a single Cr adatom at a B step (with a triangular microfacet) of Ag(111) by transition-state theory on RPBE with r²SCAN+rVV10's prefactor (remark: the same calculation in r2SCAN+rVV10 missed its lab check on barriers; the prefactor is assumed, and may be tenfold off) → rate per path of descending the step by exchange (25 °C) 2.7e+10 s⁻¹, rate per path of descending the step by exchange (100 °C) 6.2e+10 s⁻¹
isolated Sn adatom at the A-type step (square microfacet) of Pd(111) by transition-state theory on r²SCAN+rVV10 with PBEsol's prefactor (remark: this method missed its lab check on barriers; the slab's magnetism may be an artefact; the prefactor is assumed, and may be tenfold off) → rate per path of descending the step by exchange (25 °C) 4.9e+07 s⁻¹, rate per path of descending the step by exchange (100 °C) 4e+08 s⁻¹, rate per path of descending the step by exchange (250 °C) 4.5e+09 s⁻¹, rate per path of descending the step by exchange (400 °C) 1.7e+10 s⁻¹